First-principles data

Crystal & Case & Method & Remark & Result \\
\hline
H-terminated Si(100)-(2×1) (one H per dimer atom) & surface Si atom (bonded to 2 Si, and to 2 F of the adsorbate; level with the adsorbate-free surface's top heavy atom) beside reacted F2 (split into 2 × F (on Si)), coverage 0.85 per nm² & PBEsol ΔSCF on r2SCAN+rVV10 geometries & other products may be lower & Si 2p3/2 binding energy (referenced to the vacuum level of the adsorbate-free surface, calibrated to one measured line) 106.07 eV; silicon 2p3/2 core-electron binding energy shift (ΔCEBE) from the same level in the substrate 2.08 eV \\
amorphous Si3N4 with 4.3 NH2 and 4.3 NH per nm² & surface Si atom (bonded to 3 N, and to N of the adsorbate; 1.4 Å below the adsorbate-free surface's top heavy atom) beside intact adsorbed Sn(NMe2)4, coverage 0.86 per nm² & PBEsol ΔSCF on r2SCAN+rVV10 geometries & its lab check passed, but had no case like this; one small patch, and a learned potential made the glass; the surface is metastable, as it has a lower form; partly dissociated, with a bond stretched by over 18%; a bond of the surface opens & Si 2p3/2 binding energy (referenced to the vacuum level of the adsorbate-free surface, calibrated to one measured line) 105.92 eV; silicon 2p3/2 core-electron binding energy shift (ΔCEBE) from the same level in the substrate 0.82 eV \\
bare Pnma-NiSi(010) (shortest cell edge along b) & surface Si atom (bonded to 4 Ni and Si, and to Si of the adsorbate; 0.2 Å above the adsorbate-free surface's top heavy atom) beside reacted SiMe3F (split into C3H9Si (on Si) and F (on Si)), coverage 0.89 per nm² & RPBE ΔSCF on r2SCAN+rVV10 geometries & its lab check passed, but had no case like this; the thin slab distorts; the surface is metastable, as it has a lower form; other products may be lower & Si 2p3/2 core-level binding energy relative to E$_F$ (calibrated against one experimental peak) 99.02 eV; silicon 2p3/2 core-electron binding energy shift (ΔCEBE) from the same level in the substrate -0.65 eV \\
bare TiSi$_2$ (001) substrate (C54 phase) & surface Si atom (bonded to 3 Si and 4 Ti, and to C of the adsorbate; 0.1 Å above the adsorbate-free surface's top heavy atom) beside intact adsorbed acetone, coverage 0.64 per nm² & PBEsol ΔSCF on r2SCAN+rVV10 geometries & its lab check passed, but had no case like this; the thin slab distorts; the surface is metastable, as it has a lower form & Si 2p3/2 core-level binding energy relative to E$_F$ (calibrated against one experimental peak) 99.42 eV; silicon 2p3/2 core-electron binding energy shift (ΔCEBE) from the same level in the substrate 0.26 eV \\